Q: What does PBEsol give for PbCd₂SnTe₄ [Pmmm]?
A: The volume is 29.6 Å³/atom.

Q: What does HSE12 give for WAu3 [Pmmn] (-0.75% uniaxial strain along [010])?
A: The density of states within about 0.2 eV of the Fermi level is 0.704 states/eV per atom.